Q: What does r2SCAN give for Pt on Si's site with added H near the interface of SiO2 on Si(001) (3.6 Å into the Si from interface 1) (remark: one site in one model; one charge is only metastable; not checked against measurements)?
A: The thermodynamic transition level ε(-1/-2) relative to the Si valence band maximum is 1.16 eV.

Task: estimate the HSE06 result for interstitial O in the HfO2/Si(001) interface region (0.7 Å into the Si from interface 1, the upper (001) face of Si against HfO2, bonded to 2 Hf + 1 Si at charge 0, bonded to 3 Hf at charge -2) (remark: one site in one model; one charge is only metastable; includes a wider rearrangement of the stack; its rebonding leaves an atom further out short of a bond; the defect moves or rebonds away from this site; not converged with the cell's size; its depth differs with its charge; this method missed its lab check).
Answer: thermodynamic transition level ε(0/-1) relative to the Si valence band maximum 2.67 eV, trap depth below the Si conduction band, 0/-1 transition -1.54 eV, 0/-1 trap level above the valence band edge of amorphous HfO2 4.88 eV and conduction band minimum of amorphous HfO2 minus the (0/-1) charge transition level 0.67 eV